## CH₃CH(CH₃)NC(C)NCH(CH₃)CH₃* dissociation into CH₃CH(CH₃)NCC* and CH₃CH(CH₃)N* on the Co/Si-terminated CoSi₂(110) surface
harmonic transition-state theory on r²SCAN+rVV10//rev-vdW-DF2 results
remark: the same calculation in rev-vdW-DF2 missed its lab check on barriers
log10 of the forward rate constant in s⁻¹ at 200 °C: 5.6
log10 of the forward rate constant in s⁻¹ at 300 °C: 7.0
log10 of the forward rate constant in s⁻¹ at 400 °C: 7.9
log10 of the reverse rate constant in s⁻¹ at 300 °C, per site at unit coverages: 7.1

## cubic Sc₂O₃ (Ia3̄), Nᵢ, in the lowest form on its migration path
HSE06 results
remark: a rival form or path lies close; not checked against measurements
lowest diagonal component of the elastic dipole tensor in its principal axes, for charge state +3 and a Fermi level at the valence band edge (positive if it swells the crystal): 13.2 eV
intermediate principal value of the elastic dipole tensor (positive = expansive) for charge state +3, Fermi level at the VBM: 16.6 eV
most positive principal value of the elastic dipole tensor for charge state +3, Fermi level pinned at the VBM (positive for an expansive defect): 16.7 eV

## interstitial hydrogen near the SiO₂/Si(110) heterointerface, 1.3 Å into the amorphous SiO2 from interface 1, bonded to 2 Si at charge +1, bonded to 1 Si at charge -1
HSE06 results
remark: one site in one model; a metastable level; its rebonding leaves an atom further out short of a bond; this method missed its lab check
optical (vertical) transition level ε_opt(0→-1) above the valence band edge of Si: 0.99 eV
ionic relaxation energy in charge state -1 after a vertical transition from charge state 0: 0.35 eV
configuration coordinate displacement ΔQ for the 0/-1 transition: 3.4 amu^½ Å

## gaseous Cr(CO)5(PF3), name: pentacarbonyl(trifluorophosphine)chromium
ωB97M-V//ωB97X-D3(BJ) results
remark: not checked against measurements
adiabatic EA: 0.47 eV
anion VDE: 3.15 eV

## gaseous Pd(NH2)(hfac), name: amido(hexafluoroacetylacetonato)palladium
PBE0-D3(BJ)//ωB97X-D3(BJ) results
remark: not checked against measurements
VIE: 8.99 eV
AIE: 8.21 eV
EA_v: 1.82 eV
adiabatic EA: 2.35 eV
anion VDE: 2.93 eV

## beta-Ga₂O₃ (C2/m), V_Ga-Zr_Ga associate, on the Ga site with 4 O neighbours at a mean 1.84 Å and the Ga site with 4 O neighbours at a mean 1.84 Å, net spin 1 μB at charge -1 and 0 μB at charge -2, in a metastable form at charge -1
DD-r²SCAN results
remark: it has rearranged away from the named sites; one charge is never the lowest (negative U); the host also self-traps holes; such values missed their lab check
vertical transition energy for radiative hole capture, initial charge state -2: 0.93 eV
vertical hole photoionization energy of the defect in charge state -1: 3.76 eV

## bare Cu(111) slab, surface Cu atom (bonded to 9 Cu, and to O of the adsorbate; 0.1 Å above the adsorbate-free surface's top heavy atom; one of 2 alike) beside intact adsorbed SiMe(OMe)3, coverage 1.14 per nm²
r²SCAN ΔSCF on r²SCAN+rVV10 geometries results
remark: its lab check passed, but had no case like this
binding energy of the Cu 2p3/2 photoemission line (zero at the Fermi level, calibrated using one measured line): 932.46 eV
Cu 2p3/2 binding energy shift relative to the substrate peak: -0.34 eV
initial-state contribution to the Cu 2p3/2 core-level shift relative to the substrate peak: -0.41 eV
final-state component of the Cu 2p3/2 CLS (referenced to the substrate line): 0.07 eV

## amorphous In-Ga-O with In:Ga = 1:5, O atom (bonded to 3 Ga; 3.91 Å from the defect) at an O vacancy (charge +2; the missing O was bonded to 1 In and 2 Ga; nearest metals Ga at 2.2 Å, Ga at 2.4 Å, Ga at 2.8 Å, Ga at 2.8 Å and In at 2.9 Å)
LAK on r²SCAN geometries results
remark: such values missed their lab check; a learned potential made the glass; the sign means little, as η is near 1
¹⁷O QCC (C_Q): 4.44 MHz

## NiGe (Pnma), MnP-type structure, axes b < a < c, in shear on (010) along [001], other stresses relaxed
r2SCAN results
strain normal to the shear plane at 1.4% shear strain: 0.0 %
strain normal to the shear plane at 3.5% shear strain: 0.2 %
strain normal to the shear plane at 7% shear strain: 0.9 %
strain normal to the shear plane at 8.8% shear strain: 1.1 %
strain normal to the shear plane at 9.2% shear strain: 1.2 %
strain normal to the shear plane at 9.6% shear strain: 1.2 %

## a-SiO₂ surface at a free OH coverage of 1.4 per nm², one impact of a neutral 25 eV Ne atom, incident along the normal, aimed at a point 0.1 Å from the highest Si atom, on a line that passes 1.28 Å from O at the top and 1.96 Å from H 0.1 Å above the top, slab at 0 K, at the moment of the greatest force on the projectile
r2SCAN results
remark: not checked against measurements; one trajectory, not a mean; a learned potential made the glass
potential energy with respect to the substrate at rest and the projectile at infinite separation: 13.09 eV

## a Si vacancy near the interface of HfO2 on Si(001), 3.1 Å into the Si from interface 1, the upper (001) face of Si against HfO2
HISS results
remark: one site in one model; includes a wider rearrangement of the stack; the carrier is trapped on other atoms nearby; its rebonding leaves an atom further out short of a bond; the same calculation in HSE06 missed its lab check
thermodynamic charge-state transition energy (+2/+1) from the top of the silicon valence band: 0.92 eV

## SiC (F4̄3m), substitutional Al on the Si site at the Si-core 30° Shockley partial, Burgers vector 1/6⟨112⟩, line along ⟨110⟩, glide plane (111), core structure: glide set, with its core atoms paired along the line, one defect per 12.3 Å of line
r2SCAN results
nearest-neighbor distance of Al at the dislocation core, charge state +1: 1.89 Å
net atomic charge of Al at the dislocation core from Löwdin population analysis, charge state +1: 0.89 e
separation between the most favourable binding site and the centre of the dislocation core in charge state +1: 0.6 Å
percentage excess in Voronoi volume, in the pristine core, at its preferred site in charge state +1: 11.9 %